{"formula": "monoclinic AlNbO4", "case": "-2% biaxial strain in the (001) plane", "xc": "SOGGA", "theoretical direct band gap [eV]": 3.846}